Task: estimate the r²SCAN result for AgHf4S8 (silver hafnium sulfide) in R-3m.
Answer: states at Fermi level with spin-orbit coupling 0.37 per eV per atom

Q: What does r²SCAN give for the Y-Ir-Sn compound Y5Ir4Sn in P4/mmm?
A: The volume is 21.3 Å³ per atom.

Q: What does r²SCAN give for the Ta-Pd-Au compound TaPd8Au2 in C2/m?
A: The shear modulus is 65.4 GPa, the Young's modulus is 176 GPa, the Poisson ratio is 0.34, the density is 13.9 g/cm³, the hydrostatic bulk modulus is 186 GPa and the universal anisotropy index is 0.64.

Task: estimate the r²SCAN result for the Sr-Sc-Pd compound SrScPd2 in P4/mmm.
Answer: field gradient Vzz (Sr) -6.58 ×10²¹ V/m², field gradient's asymmetry (Sr) 0.00, quadrupole coupling size (Sr) 48.5 MHz, highest NQR line (Sr) 8.09 MHz, field gradient Vzz (Sc) 1.92 ×10²¹ V/m² and field gradient's asymmetry (Sc) 0.00